We ran DFT-PBEsol on the (001) TcRb2Br2I4 surface (C2/m, no. 12) (slab thickness = 6.3 Å) and found that its density of states N(E) averaged over approximately E_F ± 0.2 eV is 1.395 states/eV per atom.

We ran DFT-r2SCAN on the (10-10) MnTaGe surface (P-62m, no. 189) (slab thickness = 22.2 Å) and found that its density of states N(E) averaged over approximately E_F ± 0.2 eV is 0.489 states/eV per atom, its spin polarization near E_F is 3.26 % and its largest local spin magnetic moment μ_spin is 3.909 Bohr magnetons.

When a (100) thin film of Rh2FeGe (slab thickness of about 8 Å, indexed in the ordered cell, Fe atoms nearest the surface replaced with Ru) is calculated with DFT-HSE06, the density of states N(E) averaged over approximately E_F ± 0.2 eV is 0.387 states/eV per atom, the spin polarization near E_F is 21.80 % and the largest local spin magnetic moment μ_spin is 3.590 Bohr magnetons.

When Al3FeLa3Si2 (P-62m, no. 189) is calculated with DFT-PBEsol, the density of states N(E) averaged over approximately E_F ± 0.2 eV is 0.610 states/eV per atom, the Voigt–Reuss–Hill shear modulus is 50.26 GPa, the E_VRH is 124.9 GPa, the elastic modulus C11 is 117.3 GPa, the elastic modulus C12 is 46.79 GPa and the elastic modulus C13 is 64.56 GPa.

When the (10-10) Bi2ZnSr6 surface (P-62m, no. 189) (slab thickness = 7.6 Å) is calculated with DFT (LDA) (remark: doubtful), the density of states N(E) averaged over approximately E_F ± 0.2 eV is 0.428 states/eV per atom.

We ran mBEEF on a (10-11) film of MgPd6Ga8 (about 12 Å thick (on the ordered crystal's own axes), with Sn for the outermost Ga) and found that its density of states N(E) averaged over approximately E_F ± 0.2 eV is 0.330 states/eV per atom.

We ran DFT-PBEsol on CsVSSe2 (P-1) and found that its density of states N(E) averaged over approximately E_F ± 0.2 eV is 0.388 states/eV per atom, its spin polarization near E_F is -46.23 % and its largest local spin magnetic moment μ_spin is 0.429 Bohr magnetons.

When the (0001) surface of VRh3 (P63/mmc) (8.5 Å film) is calculated with DFT (LDA), the density of states N(E) averaged over approximately E_F ± 0.2 eV is 1.203 states/eV per atom.

We ran DFT-HSE06 on the (110) WTa3HfC5 surface (I4mm, no. 107) (slab thickness = 4.5 Å) (remark: doubtful) and found that its density of states N(E) averaged over approximately E_F ± 0.2 eV is 0.344 states/eV per atom.

We ran DFT-PBEsol on the (001) CuCo5Ti6 surface (Immm, no. 71) (slab thickness = 18.8 Å) and found that its density of states N(E) averaged over approximately E_F ± 0.2 eV is 0.988 states/eV per atom, its spin polarization near E_F is 15.33 % and its largest local spin magnetic moment μ_spin is 0.771 Bohr magnetons.

We ran optB88-vdW on Al2AsSb (R-3m) and found that its density of states N(E) averaged over approximately E_F ± 0.2 eV is 0.369 states/eV per atom and its average v_F is 8.299 10⁵ m/s.

We ran DFT (LDA) on the (11-20) SnCuSb surface (P3m1, no. 156) (slab thickness = 4.0 Å) (remark: doubtful) and found that its density of states N(E) averaged over approximately E_F ± 0.2 eV is 0.544 states/eV per atom.

When a (110) film of Ca5PdAu4 (about 8 Å thick) is calculated with DFT-PBEsol, the density of states N(E) averaged over approximately E_F ± 0.2 eV is 0.563 states/eV per atom.

When the (10-10) GaRu3Sc4 surface (R-3m, no. 166) (slab thickness = 5.2 Å) is calculated with DFT-HSE06, the density of states N(E) averaged over approximately E_F ± 0.2 eV is 0.388 states/eV per atom.

We ran DFT-HSE06 on the (110) Al3CuNiCo surface (P4mm, no. 99) (slab thickness = 6.1 Å) and found that its density of states N(E) averaged over approximately E_F ± 0.2 eV is 0.284 states/eV per atom and its spin polarization near E_F is -2.55 %.

When the (100) SnAuCu surface (I4/mmm, no. 139) (slab thickness = 4.1 Å) is calculated with DFT (LDA) (remark: doubtful), the density of states N(E) averaged over approximately E_F ± 0.2 eV is 0.419 states/eV per atom.

We ran MVS on the (100) surface of CaIrSn3 (I4mm) (9.5 Å film) and found that its density of states N(E) averaged over approximately E_F ± 0.2 eV is 0.428 states/eV per atom.

When NiSe (P42/mnm, no. 136) is calculated with DFT-HSE06, the density of states N(E) averaged over approximately E_F ± 0.2 eV is 0.537 states/eV per atom.

We ran HSE12s on the (11-20) Fe2LaSi surface (R3m, no. 160) (slab thickness = 7.8 Å) and found that its density of states N(E) averaged over approximately E_F ± 0.2 eV is 0.487 states/eV per atom, its spin polarization near E_F is -10.10 % and its largest local spin magnetic moment μ_spin is 3.110 Bohr magnetons.

When Ti2WSiC4 (P3m1, no. 156) is calculated with DFT-PBEsol, the density of states N(E) averaged over approximately E_F ± 0.2 eV is 0.324 states/eV per atom, the Voigt–Reuss–Hill shear modulus is 58.96 GPa, the E_VRH is 161.1 GPa, the elastic modulus C11 is 297.0 GPa, the elastic modulus C12 is 152.1 GPa and the elastic modulus C13 is 151.4 GPa.

We ran TASK on the (100) Ag3Pd surface (Pmmn, no. 59) (slab thickness = 4.7 Å) and found that its density of states N(E) averaged over approximately E_F ± 0.2 eV is 0.318 states/eV per atom.

We ran DFT-PBEsol on the (110) surface of TaW5 (C2/m) (12.0 Å film) and found that its density of states N(E) averaged over approximately E_F ± 0.2 eV is 0.646 states/eV per atom.

We ran HISS on the (010) surface of PtNi5Al6 (Cmmm) (12.3 Å film) and found that its density of states N(E) averaged over approximately E_F ± 0.2 eV is 0.299 states/eV per atom.

We ran DFT-PBEsol on the (010) GdSr2O4 surface (Pbam, no. 55) (slab thickness = 15.1 Å) and found that its density of states N(E) averaged over approximately E_F ± 0.2 eV is 0.550 states/eV per atom, its spin polarization near E_F is 99.86 % and its largest local spin magnetic moment μ_spin is 6.616 Bohr magnetons.

When the (100) surface of NaNiO2 (Pmmn) (5.6 Å film) is calculated with DFT-PBEsol, the density of states N(E) averaged over approximately E_F ± 0.2 eV is 0.725 states/eV per atom, the spin polarization near E_F is -60.19 % and the largest local spin magnetic moment μ_spin is 1.415 Bohr magnetons.

We ran vdW-DF3-opt2 on the (001) BiSc3Te2 surface (Immm, no. 71) (slab thickness = 12.4 Å) and found that its density of states N(E) averaged over approximately E_F ± 0.2 eV is 0.835 states/eV per atom.

When a (111) film of TaRh3 (about 11 Å thick, with Zn for the outermost Rh) is calculated with DFT-PBEsol, the density of states N(E) averaged over approximately E_F ± 0.2 eV is 0.648 states/eV per atom.

We ran rMS-RPBEl on the (100) Pd2W surface (Immm, no. 71) (slab thickness = 6.9 Å) and found that its density of states N(E) averaged over approximately E_F ± 0.2 eV is 0.918 states/eV per atom.

When a (110) thin film of Zn4ScLa5 (≈8 Å thick, Zn → Cu substitution at the outermost Zn sites) is calculated with DFT-PBEsol, the density of states N(E) averaged over approximately E_F ± 0.2 eV is 1.280 states/eV per atom.

When a freestanding sheet of Mo4TaS10 (Cm, no. 8) (layer count 2) is calculated with r2SCAN+SOC, the density of states N(E) averaged over approximately E_F ± 0.2 eV is 0.213 states/eV per atom.

We ran GAM on ThSi2 (P6/mmm) and found that its density of states N(E) averaged over approximately E_F ± 0.2 eV is 0.491 states/eV per atom and its average v_F is 6.373 10⁵ m/s.

We ran v2-sregTM on the (100) SnCo2Zr2 surface (Cmmm, no. 65) (slab thickness = 7.7 Å) and found that its density of states N(E) averaged over approximately E_F ± 0.2 eV is 0.770 states/eV per atom.